Relaxed structures from a DFT study of interstitial Ag at the Lomer edge dislocation in Si (Fd-3m)

They can include metastable forms and reference structures, such as a clean host or a free molecule. Learned potentials proposed many of the starting structures, and made any amorphous part.

The defect in the dipole's cell (AgSi560, net moment 1 μB), relaxed in r2SCAN:
561
Lattice="19.118 -19.3038 -1.9265 19.1181 19.3038 1.9234 0 0 15.3992" pbc="T T T"
Si 19.203 -17.245 -0.002
Si 21.219 -15.862 -0.002
Si 17.396 -15.836 -0.001
Si 15.893 -11.678 -0.002
Si 19.631 -11.734 -0.001
Si 23.471 -11.73 -0.002
Si 12.126 -11.554 -0.001
Si 25.45 -10.367 -0.001
Si 10.193 -10.29 -0.002
Si 14.049 -10.291 -0.001
Si 17.783 -10.316 -0.002
Si 21.554 -10.341 -0.002
Si 8.274 -6.47 -0.001
Si 12.115 -6.47 -0.002
Si 15.826 -6.307 -0.002
Si 19.529 -6.192 -0.003
Si 23.395 -6.164 -0.003
Si 27.347 -6.032 -0.005
Si 31.277 -6.032 -0.004
Si 10.194 -5.236 -0.002
Si 6.491 -5.021 -0.001
Si 13.898 -5.02 -0.002
Si 17.577 -4.812 -0.003
Si 21.393 -4.802 -0.002
Si 25.286 -4.738 -0.002
Si 33.34 -4.738 -0.001
Si 29.313 -4.568 0.003
Si 9.005 -1.242 -0.001
Si 11.386 -1.242 -0.001
Si 5.414 -0.762 -0.001
Si 14.976 -0.761 -0.002
Si 1.545 -0.706 0
Si 18.845 -0.706 -0.001
Si 22.713 -0.666 -0.003
Si 35.911 -0.663 -0.003
Si 26.643 -0.541 0.002
Si 31.975 -0.539 0.002
Si 18.852 -18.589 1.923
Si 17.583 -14.479 1.922
Si 21.397 -14.492 1.922
Si 19.535 -13.102 1.922
Si 23.398 -13.132 1.922
Si 15.826 -12.991 1.923
Si 10.194 -9.01 1.923
Si 14.05 -9.006 1.923
Si 17.783 -8.98 1.923
Si 21.552 -8.95 1.922
Si 25.45 -8.93 1.922
Si 29.312 -8.92 1.922
Si 8.262 -7.745 1.924
Si 12.125 -7.744 1.923
Si 15.893 -7.619 1.923
Si 19.627 -7.559 1.923
Si 23.47 -7.565 1.922
Si 27.376 -7.477 1.921
Si 10.195 -3.99 1.923
Si 6.585 -3.719 1.924
Si 13.806 -3.719 1.923
Si 17.388 -3.456 1.922
Si 21.212 -3.432 1.922
Si 25.158 -3.339 1.921
Si 33.466 -3.339 1.922
Si 29.311 -3.101 1.923
Si 8.506 -2.475 1.923
Si 11.883 -2.475 1.924
Si 4.988 -2.095 1.924
Si 15.402 -2.094 1.923
Si 19.197 -2.049 1.923
Si 23.054 -2.018 1.922
Si 35.572 -2.017 1.922
Si 27.053 -1.893 1.922
Si 31.57 -1.893 1.922
Si 7.942 1.899 1.924
Si 12.448 1.898 1.924
Si 3.942 2.025 1.924
Si 16.446 2.027 1.924
Si 20.301 2.059 1.923
Si 24.09 2.107 1.925
Si 34.528 2.107 1.923
Si 27.619 2.48 1.924
Si 31.001 2.479 1.925
Si 10.195 3.114 1.924
Si 6.047 3.347 1.924
Si 14.342 3.347 1.924
Si 18.287 3.442 1.923
Si 22.107 3.468 1.926
Si 25.695 3.723 1.922
Si 32.924 3.723 1.921
Si 29.31 3.992 1.921
Si 8.259 7.487 1.924
Si 12.13 7.487 1.925
Si 16.035 7.574 1.925
Si 19.873 7.571 1.925
Si 23.61 7.626 1.923
Si 27.379 7.749 1.923
Si 10.195 8.931 1.925
Si 14.057 8.937 1.926
Si 17.951 8.963 1.925
Si 21.721 8.988 1.923
Si 25.454 9.012 1.923
Si 23.682 12.996 1.922
Si 16.113 13.139 1.924
Si 19.978 13.112 1.923
Si 18.115 14.501 1.924
Si 21.93 14.49 1.923
Si 19.203 -17.245 3.847
Si 21.219 -15.863 3.847
Si 17.396 -15.836 3.846
Si 15.893 -11.678 3.848
Si 19.631 -11.734 3.846
Si 23.471 -11.729 3.846
Si 12.126 -11.554 3.847
Si 25.451 -10.365 3.846
Si 10.193 -10.29 3.848
Si 14.049 -10.291 3.847
Si 17.783 -10.316 3.848
Si 21.554 -10.341 3.846
Si 8.274 -6.47 3.849
Si 12.115 -6.469 3.848
Si 15.826 -6.307 3.848
Si 19.53 -6.191 3.847
Si 23.395 -6.163 3.847
Si 27.349 -6.03 3.846
Si 31.274 -6.031 3.846
Si 10.194 -5.236 3.848
Si 6.491 -5.02 3.849
Si 13.898 -5.02 3.848
Si 17.578 -4.812 3.847
Si 21.394 -4.802 3.847
Si 25.287 -4.737 3.846
Si 33.337 -4.737 3.847
Si 29.312 -4.568 3.845
Si 9.005 -1.242 3.848
Si 11.386 -1.242 3.849
Si 5.413 -0.762 3.849
Si 14.977 -0.761 3.848
Si 1.543 -0.706 3.849
Si 18.846 -0.706 3.848
Si 22.716 -0.666 3.847
Si 35.907 -0.663 3.846
Si 26.656 -0.541 3.846
Si 31.965 -0.54 3.846
Si 7.548 0.548 3.849
Si 12.842 0.548 3.848
Si 3.607 0.672 3.849
Si 16.783 0.675 3.848
Si 20.653 0.716 3.847
Si 24.52 0.772 3.847
Si 34.101 0.771 3.846
Si 28.118 1.244 3.846
Si 30.501 1.243 3.847
Si 10.195 4.576 3.849
Si 6.172 4.745 3.849
Si 14.216 4.745 3.849
Si 18.108 4.811 3.848
Si 21.918 4.825 3.848
Si 25.605 5.025 3.847
Si 33.016 5.025 3.847
Si 29.311 5.239 3.847
Si 8.234 6.04 3.849
Si 12.155 6.041 3.849
Si 16.108 6.172 3.849
Si 19.969 6.204 3.848
Si 23.676 6.312 3.847
Si 27.389 6.473 3.847
Si 31.232 6.473 3.846
Si 21.723 10.324 3.848
Si 25.456 10.297 3.847
Si 14.057 10.374 3.849
Si 17.953 10.353 3.849
Si 16.036 11.739 3.849
Si 19.878 11.745 3.848
Si 23.613 11.684 3.847
Si 12.132 11.826 3.848
Si 22.12 15.847 3.848
Si 18.295 15.871 3.848
Si 20.311 17.254 3.848
Si 18.855 -18.588 5.772
Si 17.586 -14.477 5.768
Si 21.398 -14.492 5.771
Si 19.537 -13.1 5.77
Si 23.399 -13.132 5.771
Si 15.827 -12.99 5.773
Si 10.194 -9.009 5.773
Si 14.049 -9.007 5.773
Si 17.783 -8.981 5.773
Si 21.552 -8.951 5.771
Si 25.45 -8.93 5.771
Si 29.312 -8.921 5.772
Si 8.262 -7.745 5.773
Si 12.125 -7.744 5.773
Si 15.893 -7.62 5.773
Si 19.627 -7.559 5.772
Si 23.47 -7.565 5.771
Si 27.376 -7.477 5.771
Si 10.195 -3.99 5.773
Si 6.585 -3.719 5.774
Si 13.806 -3.719 5.773
Si 17.388 -3.456 5.772
Si 21.212 -3.432 5.772
Si 25.158 -3.339 5.771
Si 33.466 -3.338 5.772
Si 29.311 -3.1 5.766
Si 8.506 -2.475 5.773
Si 11.883 -2.475 5.773
Si 4.988 -2.095 5.774
Si 15.402 -2.094 5.772
Si 19.197 -2.049 5.773
Si 23.053 -2.018 5.772
Si 35.572 -2.017 5.771
Si 27.052 -1.892 5.771
Si 31.571 -1.893 5.77
Si 7.942 1.898 5.773
Si 12.448 1.898 5.773
Si 3.942 2.025 5.774
Si 16.446 2.027 5.773
Si 20.301 2.059 5.772
Si 24.091 2.107 5.77
Si 34.528 2.107 5.768
Si 27.619 2.48 5.768
Si 31.001 2.479 5.769
Si 10.195 3.114 5.773
Si 6.047 3.346 5.773
Si 14.342 3.347 5.773
Si 18.287 3.441 5.773
Si 22.107 3.468 5.771
Si 25.695 3.723 5.772
Si 32.924 3.723 5.771
Si 29.31 3.992 5.772
Si 8.259 7.488 5.773
Si 12.13 7.488 5.773
Si 16.035 7.574 5.773
Si 19.873 7.571 5.772
Si 23.61 7.626 5.771
Si 27.379 7.749 5.771
Si 10.195 8.933 5.773
Si 14.057 8.937 5.773
Si 17.951 8.963 5.773
Si 21.721 8.988 5.772
Si 25.454 9.012 5.772
Si 23.681 12.997 5.772
Si 16.111 13.141 5.774
Si 19.977 13.112 5.773
Si 18.113 14.501 5.773
Si 21.929 14.491 5.773
Si 19.207 -17.244 7.696
Si 21.222 -15.861 7.696
Si 17.404 -15.828 7.693
Si 15.893 -11.678 7.698
Si 19.63 -11.735 7.696
Si 23.471 -11.73 7.696
Si 12.125 -11.554 7.697
Si 25.45 -10.367 7.695
Si 10.193 -10.29 7.698
Si 14.049 -10.291 7.698
Si 17.783 -10.317 7.698
Si 21.553 -10.341 7.696
Si 8.274 -6.47 7.698
Si 12.115 -6.469 7.698
Si 15.826 -6.307 7.698
Si 19.529 -6.192 7.697
Si 23.394 -6.164 7.696
Si 27.346 -6.033 7.697
Si 31.279 -6.034 7.696
Si 10.194 -5.236 7.698
Si 6.491 -5.021 7.698
Si 13.898 -5.02 7.698
Si 17.577 -4.812 7.697
Si 21.392 -4.802 7.697
Si 25.286 -4.738 7.694
Si 33.341 -4.739 7.694
Si 29.313 -4.572 7.682
Si 9.005 -1.242 7.698
Si 11.386 -1.242 7.698
Si 5.414 -0.762 7.699
Si 14.976 -0.761 7.697
Si 1.545 -0.706 7.698
Si 18.844 -0.706 7.697
Si 22.713 -0.666 7.698
Si 35.91 -0.663 7.695
Si 26.643 -0.54 7.691
Si 31.975 -0.539 7.69
Si 7.548 0.548 7.698
Si 12.842 0.549 7.698
Si 3.608 0.672 7.699
Si 16.782 0.675 7.697
Si 20.652 0.717 7.697
Si 24.511 0.779 7.695
Si 34.109 0.777 7.694
Si 28.118 1.234 7.685
Si 30.501 1.235 7.687
Si 10.195 4.576 7.698
Si 6.173 4.745 7.698
Si 14.216 4.745 7.698
Si 18.106 4.812 7.697
Si 21.916 4.827 7.693
Si 25.603 5.027 7.695
Si 33.016 5.026 7.695
Si 29.31 5.244 7.693
Si 8.234 6.04 7.697
Si 12.155 6.04 7.698
Si 16.107 6.172 7.697
Si 19.967 6.205 7.696
Si 23.674 6.314 7.696
Si 27.387 6.475 7.696
Si 31.233 6.476 7.695
Si 21.723 10.323 7.697
Si 25.456 10.296 7.697
Si 14.057 10.373 7.697
Si 17.954 10.352 7.698
Si 16.037 11.738 7.698
Si 19.878 11.744 7.698
Si 23.613 11.683 7.697
Si 12.132 11.825 7.697
Si 22.12 15.847 7.698
Si 18.295 15.872 7.698
Si 20.311 17.254 7.697
Si 18.866 -18.586 9.623
Si 17.585 -14.477 9.622
Si 21.398 -14.491 9.622
Si 19.536 -13.1 9.622
Si 23.399 -13.131 9.621
Si 15.826 -12.991 9.623
Si 10.194 -9.009 9.623
Si 14.05 -9.007 9.622
Si 17.783 -8.981 9.622
Si 21.552 -8.952 9.621
Si 25.448 -8.932 9.62
Si 29.312 -8.924 9.621
Si 8.262 -7.745 9.623
Si 12.126 -7.744 9.623
Si 15.893 -7.62 9.623
Si 19.627 -7.559 9.622
Si 23.47 -7.567 9.621
Si 27.375 -7.484 9.619
Si 10.195 -3.99 9.623
Si 6.586 -3.72 9.623
Si 13.805 -3.719 9.622
Si 17.386 -3.456 9.622
Si 21.206 -3.434 9.622
Si 25.135 -3.348 9.623
Si 33.49 -3.348 9.622
Si 29.311 -3.116 9.637
Si 8.507 -2.475 9.623
Si 11.883 -2.475 9.623
Si 4.991 -2.095 9.624
Si 15.4 -2.094 9.623
Si 19.193 -2.048 9.622
Si 23.044 -2.017 9.625
Si 35.583 -2.016 9.622
Si 27.01 -1.883 9.618
Si 31.613 -1.884 9.619
Si 7.942 1.899 9.623
Si 12.447 1.899 9.623
Si 3.944 2.026 9.623
Si 16.444 2.027 9.622
Si 20.296 2.06 9.621
Si 24.075 2.12 9.612
Si 34.541 2.118 9.611
Si 27.62 2.486 9.593
Si 30.998 2.484 9.596
Si 10.195 3.115 9.623
Si 6.048 3.347 9.623
Si 14.341 3.347 9.623
Si 18.284 3.443 9.622
Si 22.098 3.476 9.618
Si 25.691 3.725 9.621
Si 32.927 3.724 9.621
Si 29.31 3.999 9.618
Si 8.259 7.487 9.622
Si 12.13 7.487 9.622
Si 16.035 7.573 9.622
Si 19.874 7.569 9.622
Si 23.611 7.625 9.622
Si 27.379 7.75 9.621
Si 10.195 8.931 9.622
Si 14.057 8.937 9.621
Si 17.952 8.962 9.622
Si 21.721 8.987 9.622
Si 25.455 9.012 9.622
Si 23.682 12.996 9.622
Si 16.113 13.139 9.623
Si 19.978 13.111 9.622
Si 18.115 14.501 9.622
Si 21.93 14.49 9.622
Si 19.207 -17.244 11.549
Si 21.222 -15.861 11.547
Si 15.893 -11.678 11.547
Si 19.631 -11.734 11.547
Si 23.471 -11.729 11.546
Si 12.125 -11.554 11.548
Si 25.451 -10.365 11.546
Si 10.193 -10.29 11.548
Si 14.049 -10.291 11.547
Si 17.783 -10.317 11.547
Si 21.554 -10.341 11.547
Si 8.274 -6.47 11.548
Si 12.115 -6.469 11.548
Si 15.826 -6.307 11.548
Si 19.529 -6.192 11.547
Si 23.392 -6.167 11.547
Si 27.343 -6.048 11.546
Si 31.281 -6.049 11.546
Si 10.194 -5.236 11.548
Si 6.491 -5.02 11.548
Si 13.898 -5.02 11.548
Si 17.577 -4.812 11.547
Si 21.393 -4.803 11.547
Si 25.283 -4.742 11.547
Si 33.342 -4.743 11.547
Si 29.313 -4.604 11.546
Si 9.005 -1.242 11.548
Si 11.386 -1.242 11.548
Ag 29.294 -1.104 11.491
Si 5.417 -0.762 11.549
Si 14.973 -0.761 11.547
Si 1.553 -0.706 11.549
Si 18.838 -0.706 11.548
Si 22.688 -0.67 11.547
Si 35.933 -0.666 11.546
Si 26.569 -0.516 11.547
Si 32.043 -0.515 11.546
Si 7.55 0.549 11.548
Si 12.84 0.549 11.548
Si 3.612 0.673 11.549
Si 16.777 0.675 11.547
Si 20.641 0.72 11.547
Si 24.454 0.807 11.547
Si 34.161 0.802 11.546
Si 28.072 1.285 11.547
Si 30.537 1.282 11.547
Si 10.195 4.576 11.548
Si 6.173 4.745 11.548
Si 14.216 4.745 11.548
Si 18.107 4.812 11.548
Si 21.917 4.825 11.548
Si 25.607 5.025 11.547
Si 33.015 5.026 11.546
Si 29.311 5.24 11.546
Si 8.234 6.04 11.548
Si 12.155 6.04 11.548
Si 16.107 6.173 11.548
Si 19.968 6.204 11.548
Si 23.676 6.312 11.547
Si 27.389 6.474 11.546
Si 31.232 6.475 11.546
Si 21.723 10.323 11.547
Si 25.456 10.296 11.547
Si 14.059 10.371 11.545
Si 17.955 10.351 11.548
Si 16.037 11.737 11.547
Si 19.879 11.745 11.547
Si 23.613 11.684 11.547
Si 12.133 11.819 11.545
Si 22.123 15.846 11.547
Si 18.302 15.87 11.548
Si 20.316 17.255 11.547
Si 17.404 -15.828 11.551
Si 29.311 -3.104 13.448
Si 18.855 -18.588 13.473
Si 17.587 -14.476 13.476
Si 21.399 -14.491 13.472
Si 19.537 -13.099 13.473
Si 23.399 -13.131 13.472
Si 15.827 -12.99 13.472
Si 10.194 -9.01 13.473
Si 14.049 -9.007 13.472
Si 17.782 -8.981 13.472
Si 21.552 -8.952 13.472
Si 25.448 -8.932 13.473
Si 29.312 -8.924 13.472
Si 8.262 -7.745 13.473
Si 12.125 -7.744 13.473
Si 15.893 -7.62 13.472
Si 19.627 -7.559 13.472
Si 23.47 -7.567 13.472
Si 27.374 -7.484 13.474
Si 10.195 -3.99 13.473
Si 6.586 -3.72 13.473
Si 13.805 -3.719 13.473
Si 17.386 -3.456 13.472
Si 21.206 -3.434 13.472
Si 25.137 -3.346 13.47
Si 33.487 -3.346 13.471
Si 8.507 -2.475 13.473
Si 11.883 -2.475 13.473
Si 4.99 -2.095 13.474
Si 15.4 -2.094 13.472
Si 19.194 -2.049 13.473
Si 23.045 -2.017 13.469
Si 35.583 -2.015 13.47
Si 27.014 -1.882 13.473
Si 31.609 -1.883 13.472
Si 7.942 1.899 13.473
Si 12.447 1.898 13.473
Si 3.944 2.026 13.474
Si 16.444 2.027 13.473
Si 20.296 2.061 13.474
Si 24.075 2.119 13.483
Si 34.542 2.118 13.48
Si 27.62 2.487 13.5
Si 30.998 2.485 13.498
Si 10.195 3.115 13.473
Si 6.048 3.347 13.473
Si 14.341 3.348 13.474
Si 18.284 3.443 13.474
Si 22.098 3.476 13.477
Si 25.691 3.724 13.472
Si 32.927 3.724 13.471
Si 29.31 3.999 13.475
Si 8.259 7.487 13.473
Si 12.13 7.487 13.473
Si 16.035 7.574 13.473
Si 19.874 7.569 13.473
Si 23.611 7.625 13.472
Si 27.379 7.749 13.472
Si 10.195 8.931 13.473
Si 14.056 8.938 13.473
Si 17.952 8.962 13.474
Si 21.721 8.987 13.472
Si 25.455 9.012 13.472
Si 23.682 12.996 13.472
Si 16.115 13.136 13.473
Si 19.978 13.111 13.473
Si 18.115 14.5 13.473
Si 21.93 14.49 13.472
Si 7.548 0.548 15.398
Si 12.842 0.549 15.398
Si 3.608 0.672 15.399
Si 16.782 0.675 15.398
Si 20.652 0.716 15.397
Si 24.512 0.779 15.399
Si 34.109 0.776 15.398
Si 28.118 1.233 15.407
Si 30.501 1.234 15.407
Si 10.195 4.576 15.398
Si 6.173 4.745 15.398
Si 14.216 4.745 15.399
Si 18.106 4.813 15.399
Si 21.916 4.827 15.402
Si 25.604 5.026 15.398
Si 33.016 5.026 15.397
Si 29.311 5.245 15.4
Si 8.234 6.04 15.398
Si 12.155 6.04 15.399
Si 16.106 6.173 15.399
Si 19.967 6.205 15.4
Si 23.674 6.314 15.397
Si 27.387 6.475 15.397
Si 31.233 6.476 15.396
Si 21.723 10.323 15.397
Si 25.456 10.296 15.397
Si 14.059 10.371 15.401
Si 17.954 10.352 15.399
Si 16.037 11.737 15.399
Si 19.879 11.744 15.398
Si 23.613 11.683 15.397
Si 12.133 11.819 15.401
Si 22.123 15.846 15.398
Si 18.301 15.87 15.398
Si 20.316 17.255 15.397
